Simulation summary

| crystal | symmetry | system | functional | remark | result |
|---|---|---|---|---|---|
| tetragonal Ru-Co-Au compound Ru4CoAu4 | I4/mmm, tetragonal | -3.6% biaxial strain in the (100) plane, other dimensions held | PBEsol | - | net moment 0.33 μB per atom |
| monoclinic lanthanum iron aluminum oxide La2FeAlO6 | C2/m, monoclinic | - | PBEsol | - | largest spin moment on one atom 3.957 μB |
| tetragonal lithium zinc oxide Li10Zn4O9 | P4_2/nmc, tetragonal | +1.5% biaxial strain in the (001) plane | r2SCAN | - | volume 9.6 Å³ per atom |
| tetragonal manganese copper oxide Mn7CuO8 | P4/mmm, tetragonal | - | PBEsol | not the ground state | elastic constant C13 106.4 GPa; elastic constant C33 93.52 GPa; elastic constant C44 43.31 GPa; largest spin moment on one atom 3.987 μB; Poisson's ratio (Hill average) 0.370; longitudinal speed of sound in a polycrystal 5.012 km/s |